[GW (G₀W₀@r²SCAN)] Ba3 In2 P4 (C2/c, #15), start: r²SCAN: theoretical band gap = 1.96 eV
[r²SCAN+rVV10] Cr1 Cs4 P4 Re1 (C2/m, #12) (remark: the magnetic order is undecided): net moment = 0.00 μB/atom
[r2SCAN meta-GGA] B1 H1 N2 Sr2 (R-3m, #166): volume = 18.6 Å³/atom
[r²SCAN+D4] As3 O1 P1 S5 (P21/m, #11): density = 2.98 g/cm³, energy above competing phases = 47 meV/atom